DFT results

germanium-arsenic-tellurium-selenium glass (21 at.% Ge, 26 at.% As, 43 at.% Te and 10 at.% Se)
functional: r²SCAN+rVV10
remark: a learned potential made the glass
harmonic specific heat at 100 K: 0.190 J g⁻¹ K⁻¹
harmonic specific heat at 150 K: 0.221 J g⁻¹ K⁻¹
harmonic specific heat at 200 K: 0.234 J g⁻¹ K⁻¹
harmonic specific heat at 250 K: 0.242 J g⁻¹ K⁻¹
harmonic specific heat at 300 K: 0.246 J g⁻¹ K⁻¹
harmonic specific heat at 400 K: 0.250 J g⁻¹ K⁻¹

Al25.5Y11Si5.9O39.1N18.4 glass
functional: r²SCAN+rVV10
remark: a learned potential made the glass
harmonic specific heat at 500 K: 0.772 J g⁻¹ K⁻¹
harmonic specific heat at 600 K: 0.811 J g⁻¹ K⁻¹

amorphous Zn40Sn31Al19Ga10 oxide
functional: r²SCAN+rVV10
remark: a learned potential made the glass
harmonic specific heat at 100 K: 0.194 J g⁻¹ K⁻¹
harmonic specific heat at 150 K: 0.290 J g⁻¹ K⁻¹
harmonic specific heat at 200 K: 0.365 J g⁻¹ K⁻¹
harmonic specific heat at 250 K: 0.423 J g⁻¹ K⁻¹
harmonic specific heat at 300 K: 0.466 J g⁻¹ K⁻¹
harmonic specific heat at 400 K: 0.521 J g⁻¹ K⁻¹

Si34.7O56.8N8.5 glass
functional: r²SCAN+rVV10
remark: a learned potential made the glass
harmonic specific heat at 100 K: 0.240 J g⁻¹ K⁻¹
harmonic specific heat at 150 K: 0.391 J g⁻¹ K⁻¹
harmonic specific heat at 200 K: 0.521 J g⁻¹ K⁻¹
harmonic specific heat at 250 K: 0.631 J g⁻¹ K⁻¹
harmonic specific heat at 300 K: 0.725 J g⁻¹ K⁻¹
harmonic specific heat at 400 K: 0.869 J g⁻¹ K⁻¹

amorphous Zn65In30Ga5 oxide
functional: r²SCAN+rVV10
remark: a learned potential made the glass
harmonic specific heat at 500 K: 0.501 J g⁻¹ K⁻¹
harmonic specific heat at 600 K: 0.514 J g⁻¹ K⁻¹

amorphous Ta50Bi26Nb24 oxide
functional: r²SCAN+rVV10
remark: a learned potential made the glass
harmonic specific heat at 500 K: 0.354 J g⁻¹ K⁻¹
harmonic specific heat at 600 K: 0.366 J g⁻¹ K⁻¹

germanium-antimony-selenium glass (17 at.% Ge, 50 at.% Sb and 33 at.% Se)
functional: r²SCAN+rVV10
remark: a learned potential made the glass
harmonic specific heat at 100 K: 0.191 J g⁻¹ K⁻¹
harmonic specific heat at 150 K: 0.219 J g⁻¹ K⁻¹
harmonic specific heat at 200 K: 0.232 J g⁻¹ K⁻¹
harmonic specific heat at 250 K: 0.238 J g⁻¹ K⁻¹
harmonic specific heat at 300 K: 0.242 J g⁻¹ K⁻¹
harmonic specific heat at 400 K: 0.246 J g⁻¹ K⁻¹

Si33.8Al7.4O18.8N40 glass
functional: r²SCAN+rVV10
remark: a learned potential made the glass
harmonic specific heat at 100 K: 0.181 J g⁻¹ K⁻¹
harmonic specific heat at 150 K: 0.336 J g⁻¹ K⁻¹
harmonic specific heat at 200 K: 0.479 J g⁻¹ K⁻¹
harmonic specific heat at 250 K: 0.603 J g⁻¹ K⁻¹
harmonic specific heat at 300 K: 0.707 J g⁻¹ K⁻¹
harmonic specific heat at 400 K: 0.863 J g⁻¹ K⁻¹

amorphous Mo52W33B15
functional: DFT (r2SCAN)
remark: a learned potential made the glass
harmonic specific heat at 500 K: 0.212 J g⁻¹ K⁻¹
harmonic specific heat at 600 K: 0.214 J g⁻¹ K⁻¹

Si21.5Mg15.9B3.3O50.5N8.9 glass
functional: r²SCAN+rVV10
remark: a learned potential made the glass
harmonic specific heat at 100 K: 0.266 J g⁻¹ K⁻¹
harmonic specific heat at 150 K: 0.437 J g⁻¹ K⁻¹
harmonic specific heat at 200 K: 0.581 J g⁻¹ K⁻¹
harmonic specific heat at 250 K: 0.698 J g⁻¹ K⁻¹
harmonic specific heat at 300 K: 0.793 J g⁻¹ K⁻¹
harmonic specific heat at 400 K: 0.933 J g⁻¹ K⁻¹

Ga2O3 glass
functional: r²SCAN+rVV10
remark: a learned potential made the glass
harmonic specific heat at 500 K: 0.587 J g⁻¹ K⁻¹
harmonic specific heat at 600 K: 0.609 J g⁻¹ K⁻¹

amorphous Si50Na35Li15 oxide
functional: r²SCAN+rVV10
remark: a learned potential made the glass
harmonic specific heat at 500 K: 1.08 J g⁻¹ K⁻¹
harmonic specific heat at 600 K: 1.14 J g⁻¹ K⁻¹

Ta17.9Hf5.5Zr5.5Si1.5O69.7 glass
functional: r²SCAN+rVV10
remark: a learned potential made the glass
harmonic specific heat at 100 K: 0.133 J g⁻¹ K⁻¹
harmonic specific heat at 150 K: 0.197 J g⁻¹ K⁻¹
harmonic specific heat at 200 K: 0.247 J g⁻¹ K⁻¹
harmonic specific heat at 250 K: 0.284 J g⁻¹ K⁻¹
harmonic specific heat at 300 K: 0.313 J g⁻¹ K⁻¹
harmonic specific heat at 400 K: 0.351 J g⁻¹ K⁻¹

amorphous Ta71N29
functional: DFT (r2SCAN)
remark: a learned potential made the glass; some cells are partly ordered
harmonic specific heat at 100 K: 0.102 J g⁻¹ K⁻¹
harmonic specific heat at 150 K: 0.127 J g⁻¹ K⁻¹
harmonic specific heat at 200 K: 0.143 J g⁻¹ K⁻¹
harmonic specific heat at 250 K: 0.154 J g⁻¹ K⁻¹
harmonic specific heat at 300 K: 0.162 J g⁻¹ K⁻¹
harmonic specific heat at 400 K: 0.172 J g⁻¹ K⁻¹

Si25.1Ba12.4O62.5 glass
functional: r²SCAN+rVV10
remark: a learned potential made the glass
harmonic specific heat at 500 K: 0.604 J g⁻¹ K⁻¹
harmonic specific heat at 600 K: 0.636 J g⁻¹ K⁻¹

amorphous Ti71Ta16Zr13 oxide
functional: r²SCAN+rVV10
remark: a learned potential made the glass
harmonic specific heat at 100 K: 0.192 J g⁻¹ K⁻¹
harmonic specific heat at 150 K: 0.307 J g⁻¹ K⁻¹
harmonic specific heat at 200 K: 0.398 J g⁻¹ K⁻¹
harmonic specific heat at 250 K: 0.467 J g⁻¹ K⁻¹
harmonic specific heat at 300 K: 0.518 J g⁻¹ K⁻¹
harmonic specific heat at 400 K: 0.585 J g⁻¹ K⁻¹